Computed values

When a neutral Mg-on-In antisite in rhombohedral Mg₂In₃GaO₈ (R-3m) (56 atoms/cell) is calculated with r2SCAN, the net spin magnetic moment per cell is 0.934 Bohr magnetons and the largest atomic spin magnetic moment is 0.070 Bohr magnetons.
When Ru substituting for Ga in zinc-blende GaP (F-43m) (1 in 27) is calculated with MS1 (remark: doubtful: the moment doesn't fit the electron count, so bands are partly filled on this k-mesh), the net spin magnetic moment per cell is 0.750 Bohr magnetons and the largest atomic spin magnetic moment is 0.397 Bohr magnetons.
When Li6Nb2PO6 (P1) (middle pair) is calculated with WC (remark: doubtful: the moment doesn't fit the electron count, so bands are partly filled on this k-mesh), the net spin magnetic moment per cell is 0.667 Bohr magnetons and the largest atomic spin magnetic moment is 0.244 Bohr magnetons.
We ran DD-PBE0 on Pb substituting for In (site 1 of 2) in Ag2In2SiSe6 (Cc) (1 in 8) (remark: doubtful) and found that its net spin magnetic moment per cell is 0.500 Bohr magnetons and its largest atomic spin magnetic moment is 0.106 Bohr magnetons.
We ran PBEsol+SOC on a N-for-O substitution in hexagonal sodium peroxide (P6₃/mmc) (sublattice concentration 1/16) and found that its net spin magnetic moment per cell is 1.001 Bohr magnetons, its largest atomic spin magnetic moment is 0.457 Bohr magnetons and its maximum absolute m_orb over all atomic sites is 0.039 Bohr magnetons.
We ran PBEsol+U on Nb substituting for Ni in 2H-BaNiO3 (P63/mmc) (1 in 6) and found that its net spin magnetic moment per cell is 1 Bohr magnetons and its largest atomic spin magnetic moment is 0.706 Bohr magnetons.
When V substituting for Ge in GeSi2O6 (C2/c) (1 in 4) is calculated with r2SCAN+D3(BJ), the net spin magnetic moment per cell is 1 Bohr magnetons and the largest atomic spin magnetic moment is 0.805 Bohr magnetons.
When the neutral K vacancy in monoclinic potassium manganese chloride (P2₁/m) (30 atoms/cell) is calculated with r2SCAN (remark: not the ground state), the net spin magnetic moment per cell is 29 Bohr magnetons and the largest atomic spin magnetic moment is 4.384 Bohr magnetons.
We ran r2SCAN+rVV10 on Sn substituting for Al (site 4 of 6) in GaAl3As4 (R3m) (1 in 18) (remark: doubtful) and found that its net spin magnetic moment per cell is 0.389 Bohr magnetons and its largest atomic spin magnetic moment is 0.066 Bohr magnetons.
When Sn substituting for P (site 1 of 2) in α-P3N5 (C2/c) (1 in 12) is calculated with PBEsol+D3(BJ) (remark: doubtful: the moment doesn't fit the electron count, so bands are partly filled on this k-mesh), the net spin magnetic moment per cell is 0.876 Bohr magnetons and the largest atomic spin magnetic moment is 0.082 Bohr magnetons.
We ran WC on a neutral Cs interstitial in CsPdO6I (P312) (27-atom cell) (remark: doubtful: a missing or small moment may come from starting with too little spin, or none) and found that its net spin magnetic moment per cell is 0.000 Bohr magnetons and its largest atomic spin magnetic moment is 0.000 Bohr magnetons.
When a Zr-for-Sc substitution (site 3 of 3) in rhombohedral Sc₃In₂Al₃N₈ (R3m) (16.7% Zr-doped) is calculated with r2SCAN (remark: doubtful), the net spin magnetic moment per cell is 0.242 Bohr magnetons and the largest atomic spin magnetic moment is 0.078 Bohr magnetons.
We ran r2SCAN on an In-for-Si substitution in monoclinic MgZnSiO₄ (C2/m) (sublattice concentration 1/4) and found that its net spin magnetic moment per cell is 1 Bohr magnetons and its largest atomic spin magnetic moment is 0.264 Bohr magnetons.
When Ge substituting for Se (4-fold site) in Bi2Se3O10 (C2/c) (1 in 6) is calculated with WC, the net spin magnetic moment per cell is 2 Bohr magnetons and the largest atomic spin magnetic moment is 0.232 Bohr magnetons.
When a Ni-for-Zn substitution (site 2 of 2) in monoclinic MgZn₃O₄ (C2/m) (8.33% Ni-doped) is calculated with r2SCAN, the net spin magnetic moment per cell is 2 Bohr magnetons and the largest atomic spin magnetic moment is 1.677 Bohr magnetons.
We ran MS0 on a Zn-for-In substitution in tetragonal InAl₄P₂As₃ (I-4m2) (sublattice concentration 1/5) (remark: doubtful) and found that its net spin magnetic moment per cell is 0.337 Bohr magnetons and its largest atomic spin magnetic moment is 0.020 Bohr magnetons.
When Cl substituting for O in Na2Ba2UO2S4 (P-1) (1 in 6) is calculated with vdW-DF2, the net spin magnetic moment per cell is 0.997 Bohr magnetons and the largest atomic spin magnetic moment is 1.116 Bohr magnetons.
We ran TASK on the neutral Rb vacancy (13-fold site) in tetragonal Rb₅RhSeO₂ (P4/mmm) (36 atoms/cell) and found that its net spin magnetic moment per cell is 7.001 Bohr magnetons and its largest atomic spin magnetic moment is 1.346 Bohr magnetons.
We ran r2SCAN on the neutral O vacancy in trigonal AcCuTeO₆ (P312) (27 atoms/cell) (remark: doubtful: two programs disagree under PBEsol) and found that its net spin magnetic moment per cell is 4 Bohr magnetons and its largest atomic spin magnetic moment is 1.035 Bohr magnetons.
When the neutral O vacancy (next to 1 Mo) in orthorhombic MoIn₂SbO₈ (Cmmm) (24 atoms/cell) is calculated with optPBE-vdW (remark: not the ground state), the net spin magnetic moment per cell is 1.966 Bohr magnetons and the largest atomic spin magnetic moment is 0.779 Bohr magnetons.
We ran LDA on a neutral Fe-on-Ir antisite in tetragonal FeIr₄Co₃ (I4/mmm) (32 atoms/cell) (remark: doubtful) and found that its net spin magnetic moment per cell is 19.82 Bohr magnetons.
We ran EV93 on Cd substituting for Al (site 1 of 2) in HgAl2S4 (I-4) (1 in 10) and found that its net spin magnetic moment per cell is 0.995 Bohr magnetons and its largest atomic spin magnetic moment is 0.087 Bohr magnetons.
When a S-for-Cl substitution in orthorhombic NbCl₂BrI (Immm) (sublattice concentration 1/12) is calculated with r2SCAN+rVV10, the net spin magnetic moment per cell is 1 Bohr magnetons and the largest atomic spin magnetic moment is 0.493 Bohr magnetons.
When a Ni-for-Ta substitution in LiNbO3-type lithium tantalate (sublattice concentration 1/8) is calculated with TASK, the net spin magnetic moment per cell is 0.963 Bohr magnetons and the largest atomic spin magnetic moment is 0.248 Bohr magnetons.
When a neutral Ag vacancy in NaAgF2 (P63/mmc) (32-atom cell) is calculated with r2SCAN, the net spin magnetic moment per cell is 1 Bohr magnetons and the largest atomic spin magnetic moment is 0.495 Bohr magnetons.
When Cl substituting for Se (site 2 of 9) in a sheet of HfSn4SSe9 (1 in 18) is calculated with r2SCAN+rVV10 (remark: doubtful), the net spin magnetic moment per cell is 0.024 Bohr magnetons and the largest atomic spin magnetic moment is 0.002 Bohr magnetons.
We ran r2SCAN+rVV10 on the neutral Ag vacancy in rhombohedral K₃Ag₃Sb₂ (R-3m) (32 atoms/cell) and found that its net spin magnetic moment per cell is 1 Bohr magnetons and its largest atomic spin magnetic moment is 0.187 Bohr magnetons.
We ran r2SCAN+rVV10 on a W-for-vanadium substitution in orthorhombic CaV₂O₅ (Pmmn) (sublattice concentration 1/8) (remark: doubtful) and found that its net spin magnetic moment per cell is 0.148 Bohr magnetons and its largest atomic spin magnetic moment is 0.927 Bohr magnetons.
We ran r2SCAN on a vanadium-for-Ge substitution in monoclinic CaMnGe₂O₇ (C2) (sublattice concentration 1/6) and found that its net spin magnetic moment per cell is 10 Bohr magnetons and its largest atomic spin magnetic moment is 3.386 Bohr magnetons.
We ran LAK on Ag substituting for Ge in MgGeP2 (I-42d) (12.5% Ag) and found that its net spin magnetic moment per cell is 3 Bohr magnetons and its largest atomic spin magnetic moment is 0.345 Bohr magnetons.
When a Cd-for-Bi substitution (site 2 of 2) in rhombohedral LaScBi₂O₆ (R3) (sublattice concentration 1/6) is calculated with SCAN+rVV10, the net spin magnetic moment per cell is 1 Bohr magnetons and the largest atomic spin magnetic moment is 0.172 Bohr magnetons.
When a Se-for-I substitution in tetragonal K₂TeI₄ (I4/mmm) (sublattice concentration 1/16) is calculated with PBEsol, the net spin magnetic moment per cell is 0.999 Bohr magnetons and the largest atomic spin magnetic moment is 0.239 Bohr magnetons.